First-principles data

clean GaN (10-10), reaction NH2N(CH3)2(g) → NH2* + N(CH3)2* (dissociative adsorption; NH2 goes to the N atom and N(CH3)2 to the Ga atom) at two top atoms that face each other across a trough (bare Ga and bare N), lateral cell area of 1.32 nm²
functional: r²SCAN+rVV10
Bader charge of the reacting Ga atom at the transition state: 1.72 e

clean GaAs(110) surface, etch step CH2F2(g) → CH2F (on 1 As) + F (on 1 Ga) (CH2F2 breaking its C-F bond), 1.35 nm² slab model
functional: r²SCAN+rVV10
remark: charges from the smooth valence density
Bader charge of the reacting Ga atom at the transition state: 0.92 e
Bader charge of the reacting C atom at the transition state: 0.86 e
Bader charge of the reacting F atom at the transition state: -0.67 e